Computed values

r²SCAN with HSE06 band edges predicts that Nb on Ti's site in TiGeO4 (space group P21/c) (remark: further charges may be stable) has a classical barrier for nonradiative hole capture in charge state 0 of 1.86 eV.
r²SCAN+rVV10 gives AuAgBr3 (space group P-1, no. 2) a Vzz(Au) of -9.48 ×10²¹ V/m², an EFG asymmetry parameter η at the Au site of 0.68, an Au quadrupolar coupling magnitude of 125 MHz and a highest NQR transition frequency for Au of 67.3 MHz.
r2SCAN meta-GGA gives CdHgNaF6 (space group Pc, no. 7) a size of the spin moment per mercury atom with spin-orbit interaction included of 0.30 Bohr magnetons.
r2SCAN meta-GGA predicts that Ba4AuO (space group I41/a) has a net magnetization of 0.00 Bohr magnetons per atom.
r²SCAN with spin–orbit coupling gives RaCrAs2O8 (space group C2/m, no. 12) an anisotropy constant K of 0.081 MJ/m³ and a magnetocrystalline anisotropy (MCA) of 0.088 meV per magnetic atom.
r2SCAN meta-GGA predicts that the 197Au nuclear gamma resonance (NGR) spectrum of Au3Sc5 (space group P63/mcm, no. 193) has a gold quadrupole splitting Δ of 1.64 mm/s, a Vzz(Au) of 14.8 ×10²¹ V/m² and an EFG asymmetry parameter η at the Au site of 0.55.
r2SCAN meta-GGA gives the 197Au nuclear gamma resonance (NGR) spectrum of AuZrY (space group P21/m, no. 11) a gold quadrupole splitting Δ of 2.51 mm/s, a Vzz(Au) of 23.5 ×10²¹ V/m² and an EFG asymmetry parameter η at the Au site of 0.20.
r²SCAN with spin–orbit coupling gives BiMn2Te (space group P-6m2, no. 187) a local orbital moment on Bi for spin quantisation along the c axis of 0.108 Bohr magnetons, a mL(Mn) with spins along the a direction of 0.063 Bohr magnetons and a mL(Bi) with spins along the a direction of 0.102 Bohr magnetons.